compound; symmetry; case; method; remark; result
gaseous AlMe2(PH3); -; name: dimethyl(phosphine)aluminium; ωB97X-D3(BJ); -; "Al-C distance (center to ligand) 1.976 Å; Al-P distance 2.478 Å; C-Al-C angle 120 degrees; C-Al-P angle 103 degrees"
subsurface N_i in IrSi(011) (Si termination); -; axes b < a < c, 1.3 N atoms/nm², most stable site up to 2.15 Å deep; rev-vdW-DF2; -; "largest displacement of a host atom 0.57 Å; strain energy of the host lattice 1.42 eV"
HfO2:Ba (Pca2₁, 3.12% cation-site substitution, 1.56% of O sites vacant for charge balance); -; (001) film, -3% biaxial strain, Hf31BaO63 SQS cell, single domain, axis 1 = long axis, axis 3 ∥ P (fluorite reference); r2SCAN+rVV10; "not checked against measurements; functionals disagree widely"; piezoelectric constant e33 -0.60 C/m²
GaInZnO4; R3m, #160; Au at the In position, ordered cell, q = +2, no phonon-electron scattering, n_def = 1e20 cm⁻³, isotropic average; r2SCAN + T-matrix and Boltzmann transport; "this method missed its lab check on dopants that give free carriers; the defect's scattering is probably a little low; the change in the bonds probably reaches beyond the atoms calculated; the real, disordered material conducts heat much less well; probably a little high, from the phonon mesh"; "reduction of the lattice thermal conductivity at 300 K 15 %; added thermal resistivity at 300 K 7.3 m K/kW"